Simulation summary

With DFT-PBE, we obtain for Ba2BiTaO6 (space group Pmm2) a cell volume per atom of 18.3 Å3/atom.

With SevenNet-l3i5 (machine-learned potential), we obtain for TaMoCN (space group P3m1, no. 156) (strained +1.2% in shear between [0001] and [11̄00]) a strain energy of -0.496 meV atom⁻¹ and a shear stress component of -1.200 GPa.